Calculated properties

At the r²SCAN level, CaAu<sub>2</sub>Si<sub>2</sub> (No. 139) shows a Drude plasma frequency in the a direction of 5.5 eV and a Drude plasma energy ħω_p in the c direction of 6.1 eV.
At the r2SCAN+SOC level, valence-band holes in MgCd<sub>7</sub>Te<sub>8</sub> (No. 216) shows a thermoelectric power (TEP) at 300 K with doping of 1e+18 per cubic centimetre of 479 μV/K, a thermoelectric power (TEP) at 300 K with doping of 1e+19 per cubic centimetre of 284 μV/K, a thermoelectric power (TEP) at 300 K with doping of 1e+20 per cubic centimetre of 115 μV/K and a thermoelectric power (TEP) at 300 K with doping of 1e+21 per cubic centimetre of 31 μV/K.